DFT results

Crystal  Case  Theory  Remark  Result
Al segregated at the Σ7 (321)[-111] symmetric tilt grain boundary in fcc Cu  most stable site, solute coverage of 1 atom per 0.96 nm²  r²SCAN  -  shortest Al-Cu distance from the solute 2.48 Å; Bader charge of the Al solute 1.53 e; Voronoi volume of the Al solute 13.5 Å³
hydroxylated α-cristobalite SiO2(101) (single silanols, 4.9 OH/nm²)  O atom (in C4H12NO3Si; bonded to H and O; accepting 2 H bonds from O, donating an H bond to O) of the adsorbed product of the step O-SiMe2(NMe2)* + O3 → O-SiMe2(NMeCH2-OOOH)* (earlier: SiMe2(NMe2)2 binds at O-H and loses NMe2 as HNMe2), coverage 0.61 × 10¹⁴ cm⁻²  HSE06 ΔSCF on r²SCAN+rVV10 geometries  not checked against measurements; the product may have lower forms; less sure, as electrons probably drifted into a level that the hole pulls down  core-level O 1s binding-energy shift (relative to O bonded to O in gaseous O3) -2.00 eV